Calculated properties

## CrSbO4 in Cmmm, temperature: 300, mass of: Sb, mass: 52.0
Boltzmann equation in r²SCAN+U, with Sb's mass set to 52 results
remark: without scattering by spins
b-axis κ$_{L}$ at 300 K (r2SCAN+U, phonon BTE, one element's mass altered): 40.59 W/(m·K)
κ$_{ph}$ ∥ c (300 K, phonon BTE, r2SCAN+U, mass of one atomic species changed): 83.08 W/(m·K)